Calculated properties

| crystal | symmetry | functional | SR exact-exchange weight from optimal tuning [%] | Wannier spread Ω of the orbital used for tuning [Å²] |
|---|---|---|---|---|
| chalcopyrite AgAlTe$_2$ | - | an optimally tuned hybrid (PBE-based) | 34.8 | 3.12 |
| Ca$_5$Ga$_6$O$_{14}$ | Cmc2$_1$, No. 36 | an optimally tuned hybrid (PBE-based) | 28.8 | 1.08 |
| SrZnO2 | Pnma | an optimally tuned hybrid (PBE-based) | 26.8 | 1.19 |
| GaAl$_2$N$_3$ | Cm, No. 8 | an optimally tuned hybrid (PBE-based) | 26.4 | 1.37 |
| Ag$_2$HgSiSe$_4$ | I$\bar{4}$, No. 82 | an optimally tuned hybrid (PBE-based) | 30.9 | 2.40 |
| BaMg$_2$Cl$_6$ | P$\bar{3}$1m, No. 162 | an optimally tuned hybrid (PBE-based) | 49.3 | 1.38 |
| Ca$_3$GaAs$_3$ | Pnma, No. 62 | an optimally tuned hybrid (PBE-based) | 30.0 | 3.20 |
| ZrSi2O6 | C2/c | an optimally tuned hybrid (PBE-based) | 32.9 | 0.96 |
| ZnBeO2 | I-42d | an optimally tuned hybrid (PBE-based) | 30.4 | 0.93 |
| Si$_2$Se | Cmcm, No. 63 | an optimally tuned hybrid (PBE-based) | 33.6 | 2.26 |
| Zr$_3$Ni$_3$Sb$_4$ | I$\bar{4}$3d, No. 220 | an optimally tuned hybrid (PBE-based) | 15.7 | 5.59 |
| Rb2Mg2Te3 | C2/c | an optimally tuned hybrid (PBE-based) | 47.0 | 3.00 |
| Sr$_2$SnO$_4$ | P4$_2$/ncm, No. 138 | an optimally tuned hybrid (PBE-based) | 25.6 | 1.18 |
| CuIn$_3$Se$_5$ | P1, No. 1 | an optimally tuned hybrid (PBE-based) | 29.6 | 2.64 |
| β-TaON | P2$_1$/c, No. 14 | an optimally tuned hybrid (PBE-based) | 15.4 | 1.90 |
| MgCdO$_2$ | R$\bar{3}$m, No. 166 | an optimally tuned hybrid (PBE-based) | 24.4 | 1.59 |
| Mg$_2$Ga$_2$Se$_4$S | P$\bar{3}$m1, No. 164 | an optimally tuned hybrid (PBE-based) | 38.1 | 2.25 |
| Zn$_3$BeSe$_4$ | P$\bar{4}$3m, No. 215 | an optimally tuned hybrid (PBE-based) | 34.5 | 2.95 |